a single Bi adatom at an A step (with a square microfacet) of Ir(111) | RPBE (remark: the same calculation in r2SCAN+rVV10 missed its lab check on barriers) | diffusion barrier for hops on the terrace above the step: 0.250 eV | hop barrier for an adatom attached at the step's foot, moving along the step: 0.554 eV | step-edge crossing barrier for a downward hop, referenced to the adatom at the upper edge: 0.139 eV | ES barrier for descent by hopping, E$_{saddle}$(step) − E$_{saddle}$(terrace): -0.139 eV
hydrogen interstitial defect in amorphous In-Ga-Zn oxide of metal composition In:Ga:Zn = 1:1:2, S6 (162-atom structural model) | HSE06 + transition-state theory with r2SCAN prefactors (remark: a learned potential made the glass; the activation energy is too high, to judge by measurements) | activation energy E$_a$ for diffusion of the defect with charge +1 between 100 and 400 °C: 1.13 eV | log10 of the diffusion pre-exponential factor D$_0$ in cm²/s, charge state +1, 100 to 400 °C: -1.7
amorphous InGaZnO$_4$, Ga atom (bonded to 4 O; 3.26 Å from the defect) at interstitial H (charge -1; as H on metal; nearest metals In at 1.8 Å, In at 2.2 Å, Zn at 2.4 Å, Ga at 3.1 Å and Ga at 3.3 Å) | HSE06 on r2SCAN geometries (remark: such values missed their lab check; a learned potential made the glass; usually not the lowest form at this charge; includes a lasting rearrangement of the glass) | ⁷¹Ga quadrupolar coupling constant C_Q: 17.4 MHz
outward hopping of B atoms at the Al-terminated (001) facet of θ-CuAl$_2$, 1.4 B nm⁻², initial state: lowest-energy site 2.15–5 Å deep, final state: lowest-energy site ≤ 2.15 Å deep | BEEF-vdW + harmonic transition-state theory on rescaled rev-vdW-DF2 geometries and vibrations (remark: not checked against measurements) | lg(k/s⁻¹) at 200 °C: 7.1 | lg(k/s⁻¹) at 300 °C: 8.2 | lg(k/s⁻¹) at 400 °C: 8.9
the aqueous equilibrium [Pd(C3H2O4)(H2O)2] + C3H2O4²⁻ ⇌ [Pd(C3H2O4)2]²⁻ + 2 H2O, ligand, in any protonation state: malonate | DLPNO-CCSD(T)/CBS//B3LYP-D4 plus ωB97M-V/SMD solvation with no outer waters (remark: the same calculation in ωB97M-V/SMD missed its lab check; the method's mean absolute error on like measurements is 9.5 log units) | log10 of the complex formation constant at 25 °C: 16.2
AlN(10$\bar{1}$0) with 1 ML NH$_2$ atop surface Al and 1 ML H atop surface N (one per site), band of the antisymmetric N-H stretch of weakly hydrogen-bonded NH2 bonded to Al (2 modes per cell) at the reacting site before the step N-H* + N-Hf(NH2)3* → (N)2Hf(NH2)2* + NH3 (earlier: HfCl4 binds at N-H and loses Cl as HCl, then NH3 replaces the grafted group's Cl with NH2, releasing HCl (three times)), slab model with a cell area of 0.9 nm² | GGA-PBEsol (remark: not checked against measurements; another conformer than in r2SCAN+rVV10) | IR intensity per cell from the dynamic dipole normal to the surface: 4.2 km/mol
Mg at the Σ19 (116)[1$\bar{1}$0] symmetric tilt grain boundary in bcc Mo, solute on the Mo site 1.6 Å away from the interface plane, boundary area of 0.61 nm² per solute atom | r²SCAN (remark: this method missed its lab check) | ΔE$_{seg}$ (bulk Mo substitutional reference, negative = exothermic segregation): -0.87 eV
the reaction Zr(CH2)(CH3)Cp2* → Zr(CH3)Cp2* + CH2* on Al-terminated D023-ZrAl3(110) | RPBE//rev-vdW-DF2 (remark: the barrier may be too low, as DFT didn't follow the whole path) | E$_a$ from the adsorbed reactant: 0.83 eV
monoclinic (P21/c) Hf0.5Zr0.5O2 with Sr on 6.25% of the cation sites and W on 6.25% of the cation sites, stress-free, one quasi-random Hf14Zr14Sr2W2O64 cell | HSE06 on r2SCAN+rVV10 geometries (remark: not checked against measurements) | top of the occupied states relative to that of the polar Pca2_1 phase, anion-aligned: 0.01 eV | conduction-band offset relative to the polar Pca21 phase (anion-aligned): -0.11 eV
silicon-rich a-SiN:H ([H] = 13 at.%, cell composition Si$_{52}$N$_{56}$H$_{16}$), reaction Si-Si + NH3 → Si-NH2 + H-Si of one molecule with one Si-Si bond, one 2.43 Å target bond screened for a low TS, attacked Si coordinated by 3 N and 1 Si, leaving Si coordinated by 1 H, 2 N and 1 Si at 106°, 110° and 117° to the bond | PBE0-D3(BJ) on r2SCAN+rVV10 geometries (remark: barely checked against measurements; the glass is a bond-switching model; other bonds change too; probably about 0.2 eV too low, to judge by coupled cluster on molecules; the highest of 2 saddles; leaves out any barrier to the bond's final parting; a higher saddle may lie on the way) | transition state energy E$_{TS}$ (referenced to the free gas and pristine glass): 1.03 eV | activation barrier ΔE‡ referenced to the molecule's most stable precursor state at the bond: 1.51 eV
amorphous In-Zn-O with In:Zn = 1:3, O atom (bonded to 2 In and 2 Zn; 3.60 Å from the defect) at an O vacancy with one H 2.1 Å away (charge -1; as H on metal; the missing O was bonded to 2 In and 2 Zn; the metals nearest to the vacant site are Zn at 1.7 Å, In at 2.0 Å, Zn at 2.3 Å, In at 2.6 Å and Zn at 2.6 Å) | r²SCAN (remark: not checked against measurements; a learned potential made the glass; it may ionize in a larger cell; metals trap two of the electrons, and in HSE06 such forms are almost never as stable as charge +1; without the cell's charged background, about 0.2 eV higher per unit of positive charge; with the core hole its sign may differ) | initial-state oxygen 1s core-electron binding energy minus its mean value in the film without defects: 0.17 eV | O 1s binding energy shift in the initial-state approximation, relative to the same atom without the defect: 0.19 eV
cubic diamond (carbon), substitutional In atom (InC), charge 0, spin 1/2, about C3v symmetry, nucleus: C with 4 C at 1.52 to 1.55 Å, 2.27 Å from the atom with the most spin, mean of 3 alike | PBEsol on HSE06 geometries | ¹³C isotropic hyperfine parameter a$_{iso}$: 23.3 MHz | b(¹³C) (where A∥ = a + 2b): 5.18 MHz | net spin within the atom's Voronoi cell: 0.039 electrons
rutile GeO$_2$ (P42/mnm) with a 2.08% Cl fraction on the O sublattice (1.5×10²¹ cm⁻³), without spin-orbit coupling, periodic arrangement of neutral dopant atoms, undoped bulk r2SCAN cell dimensions | TASK on r2SCAN geometries (remark: not checked against measurements) | Fermi level position above the CBM (pristine host, same electron density, compensating jellium): 1.218 eV
Si0.5Ge0.5(100), with OH on each dimer's Si and H on its Ge, on alternate sides of the row, etch step (*GeH)(*Si)2Si(OH) + HCl(g) → (*GeH)(*Si)2SiCl + H2O(g) (HCl replacing OH), at the Si that starts bonded to O at 1.66, Si at 2.35, Si at 2.36 and Ge at 2.47 Å, whose 1.66 Å bond breaks, 1.22 nm² cell | transition-state theory on HSE06-D3(BJ)//r2SCAN+rVV10 with a CCSD(T) cluster correction (remark: r2SCAN+rVV10 missed its lab check on barriers; one random arrangement of the alloy) | log10 reaction rate (s⁻¹ per free site, from gas, 1 Torr, 25 °C): -8.6 | log10 reaction rate (s⁻¹ per free site, from gas, 1 Torr, 250 °C): -3.9 | log10 reaction rate (s⁻¹ per free site, from gas, 1 Torr, 600 °C): -1.3 | log10 of the elementary-step rate constant in s⁻¹ from the adsorbed state at T = 25 °C: -4.8 | log10 of the elementary-step rate constant in s⁻¹ from the adsorbed state at T = 250 °C: 2.5 | log10 of the elementary-step rate constant in s⁻¹ from the adsorbed state at T = 600 °C: 6.3
gas-phase dissociative electron attachment e⁻ + MnCp(CO)(CNMe) → Mn(CO)(CNMe) + Cp⁻, CNMe: methyl isocyanide | PBE0-D3(BJ)//ωB97X-D3(BJ) (remark: not checked against measurements; a ground state's spin is unsure) | thermochemical threshold at 0 K: 1.60 eV
substitutional Cl on Ir sites at the IrAl(110)/O-terminated α-quartz SiO$_2$(0001) coincidence interface, 1 solute per 1.27 nm², 10:6 surface unit cell match, twist angle 0°, SiO$_2$ strain 1.4% and -0.6% | GGA-PBEsol (remark: not checked against measurements; an idealized interface, with no sites tried inside the SiO2; the partner has distorted; the solute relaxes over 1 Å off that site) | energy change on moving the solute from a substitutional site in bulk IrAl to the most stable segregation site: -4.91 eV